{"compound": "Ti2ZrHfN4", "space_group": "R3m", "system": "under 6 GPa pressure", "method": "r²SCAN", "density of states within about 0.2 eV of the Fermi level [states/eV per atom]": 0.327}